Simulation summary

With r²SCAN, we obtain for an extra W atom in amorphous LaAlO3 (charge +3, mean over cells' lowest sites) (remark: this method missed its lab check; a learned potential made the glass) a distance between W and the closest atom of 1.85 angstrom. Calculations on an W atom inserted into amorphous Ta₃N₅ (charge +4, mean over cells' lowest sites) with r²SCAN (remark: this method missed its lab check; a learned potential made the glass; charge or spin leaves the guest in some cells; an electronic state is unsure) yield a distance between W and the closest atom of 1.86 angstrom.